{"compound": "wolframite-type scandium tantalate", "system": "germanium atom occupying a scandium lattice site, 1 in 4", "method": "SevenNet-0 (machine-learned potential)", "ΔE_sub [eV]": 6.59}
{"compound": "Nb2PtSi2", "space_group": "C2/m, no. 12", "system": "gold atom occupying a platinum lattice site, 1 in 6", "method": "GAM", "remark": "doubtful: it includes the strain energy of another functional's geometry", "ΔE_sub [eV]": 2.05}
{"compound": "Al9Pd13", "space_group": "P-3m1, no. 164", "system": "cobalt atom occupying a palladium lattice site (site 1 of 4), 1 in 26", "method": "DFT-r2SCAN", "ΔE_sub [eV]": 0.95}
{"compound": "CuGeZr", "space_group": "P4/nmm, no. 129", "system": "platinum atom occupying a copper lattice site, 1 in 8", "method": "MACE-MPA-0 (machine-learned potential)", "ΔE_sub [eV]": -1.06}
{"compound": "C7Nb2Si3Ti2", "space_group": "Cm, no. 8", "system": "tantalum atom occupying a niobium lattice site (site 2 of 2), 1 in 6", "method": "PET-OMAD-S (machine-learned potential)", "ΔE_sub [eV]": -0.19}
{"compound": "infinite-layer CuO2Sr", "system": "calcium atom occupying a strontium lattice site, 1 in 8", "method": "AM05", "remark": "doubtful: it includes the strain energy of another functional's geometry", "ΔE_sub [eV]": -0.10}
{"compound": "WN (tungsten mononitride)", "space_group": "P63mc, no. 186", "system": "bismuth atom occupying a tungsten lattice site (site 2 of 2), 1 in 16", "method": "DFT-PBEsol", "remark": "doubtful: two programs disagree under PBEsol", "ΔE_sub [eV]": 5.92}
{"compound": "Zr", "space_group": "Fm-3m", "system": "W substituting for Zr, 1 in 27", "method": "DFT-r2SCAN", "ΔE_sub [eV]": 1.30}
{"compound": "TiW7", "space_group": "P4/mmm, no. 123", "system": "vanadium atom occupying a titanium lattice site, 1 in 4", "method": "GAM", "remark": "doubtful: it includes the strain energy of another functional's geometry", "ΔE_sub [eV]": -0.08}
{"compound": "Cd3S2Te", "space_group": "Fdd2, no. 43", "system": "selenium atom occupying a sulfur lattice site (site 3 of 3), 1 in 8", "method": "r2SCAN+D3(BJ)", "remark": "doubtful: it includes the strain energy of another functional's geometry", "ΔE_sub [eV]": 0.21}
{"compound": "In7AlSb8", "space_group": "P1", "system": "Mg substituting for In (site 7 of 7), 1 in 14", "method": "DFT-PBEsol", "remark": "doubtful", "ΔE_sub [eV]": -0.08}
{"compound": "CNNbZr", "space_group": "Pmm2, no. 25", "system": "oxygen atom occupying a nitrogen lattice site (next to 4 Nb and 2 Zr), 1 in 8", "method": "DFT-HSE06", "ΔE_sub [eV]": -1.73}
{"compound": "PtSn3Sr3", "space_group": "P-1, no. 2", "system": "antimony atom occupying a tin lattice site (next to 1 Pt and 1 Sn), 1 in 12", "method": "mBEEF", "remark": "doubtful: it includes the strain energy of another functional's geometry", "ΔE_sub [eV]": -0.56}
{"compound": "NiCo2Se4", "space_group": "I41/amd", "system": "Sb substituting for Se, 1 in 16", "method": "DFT-r2SCAN", "ΔE_sub [eV]": 0.94}
{"compound": "Li7O6Ta", "space_group": "R3, no. 146", "system": "selenium atom occupying an oxygen lattice site (6-fold site), 1 in 24", "method": "SCAN+rVV10", "remark": "doubtful: it includes the strain energy of another functional's geometry", "ΔE_sub [eV]": 4.65}
{"compound": "wurtz-kesterite Li2Se4SnZn", "system": "sodium atom occupying a lithium lattice site (site 1 of 2), 1 in 8", "method": "r2SCAN+rVV10", "remark": "doubtful: it includes the strain energy of another functional's geometry", "ΔE_sub [eV]": 0.37}
{"compound": "As5Ga6In2Sb3", "space_group": "P3m1, no. 156", "system": "sulfur atom occupying an arsenic lattice site (site 3 of 5), 1 in 15", "method": "PET-OMat-S (machine-learned potential)", "ΔE_sub [eV]": -0.08}
{"compound": "Pd5BiSe", "space_group": "P4/mmm", "system": "Pb substituting for Bi, 1 in 4", "method": "DFT-r2SCAN", "ΔE_sub [eV]": -0.19}
{"compound": "NbSn5", "space_group": "Pmma, no. 51", "system": "vanadium atom occupying a niobium lattice site, 1 in 4", "method": "BLYP", "remark": "doubtful: it includes the strain energy of another functional's geometry", "ΔE_sub [eV]": 0.47}
{"compound": "Cu2GeTe3", "space_group": "Cc", "system": "Bi substituting for Ge, 1 in 6", "method": "BLYP", "remark": "doubtful: it includes the strain energy of another functional's geometry", "ΔE_sub [eV]": 0.28}
{"compound": "Nb2ReSe8W", "space_group": "Pmm2, no. 25", "system": "tellurium atom occupying a selenium lattice site (site 3 of 4), 1 in 16", "method": "r2SCAN+D3(BJ)", "remark": "doubtful", "ΔE_sub [eV]": 0.54}
{"compound": "PoSe3", "space_group": "Im-3m, no. 229", "system": "silver atom occupying a polonium lattice site, 1 in 16", "method": "DFT-r2SCAN", "remark": "doubtful: the cells may differ in a second way, such as a distortion that only some of them made, so their differences needn't come from the stated change", "ΔE_sub [eV]": -1.48}
{"compound": "D88 pentatitanium trisilicide", "system": "chromium atom occupying a titanium lattice site (15-fold site), 1 in 20", "method": "DFT-r2SCAN", "ΔE_sub [eV]": 1.42}
{"compound": "CoFe2Ni2Pt3", "space_group": "Pmmm, no. 47", "system": "ruthenium atom occupying an iron lattice site, 1 in 8", "method": "DFT-r2SCAN", "ΔE_sub [eV]": 1.15}
{"compound": "Cu3Pd5", "space_group": "Cmmm, no. 65", "system": "gold atom occupying a copper lattice site (next to 2 Cu and 10 Pd), 1 in 12", "method": "DFT-PBEsol", "ΔE_sub [eV]": 0.10}
{"compound": "Al4TaTi", "space_group": "Cmcm, no. 63", "system": "scandium atom occupying a titanium lattice site, 1 in 6", "method": "DFT-PBEsol", "ΔE_sub [eV]": -0.12}
{"compound": "CuO4Sn3", "system": "phosphorus atom occupying an oxygen lattice site (next to 4 Sn) in a sheet, 1 in 16", "method": "r2SCAN+rVV10", "remark": "doubtful: it includes the strain energy of another functional's geometry", "ΔE_sub [eV]": 5.47}
{"compound": "CaIrP", "space_group": "P213, no. 198", "system": "cobalt atom occupying an iridium lattice site, 1 in 8", "method": "DFT (LDA)", "ΔE_sub [eV]": 0.37}
{"compound": "AgBaFTe", "space_group": "P4/nmm, no. 129", "system": "manganese atom occupying a silver lattice site, 1 in 8", "method": "WC", "remark": "doubtful: it includes the strain energy of another functional's geometry", "ΔE_sub [eV]": 1.32}
{"compound": "FeSi2", "space_group": "Cmce", "system": "Au substituting for Fe (site 2 of 2), 1 in 8", "method": "PET-OMat-S (machine-learned potential)", "ΔE_sub [eV]": 2.78}
{"compound": "As2Bi3SbY6", "space_group": "P-1, no. 2", "system": "calcium atom occupying an yttrium lattice site (next to 3 As and 3 Bi), 1 in 18", "method": "DFT-r2SCAN", "ΔE_sub [eV]": 0.64}
{"compound": "Hf4S8Te2Zr", "space_group": "P3m1, no. 156", "system": "arsenic atom occupying a sulfur lattice site (site 2 of 8), 1 in 24", "method": "r2SCAN+SOC", "remark": "doubtful: it includes the strain energy of another functional's geometry", "ΔE_sub [eV]": 2.91}